Computed values

We ran LDA on rock-salt ZrN (Fm-3m) and found that its DOS within ~0.2 eV of E_F is 0.320 states/eV per atom and its ⟨v_F⟩ is 10.48 10⁵ m/s.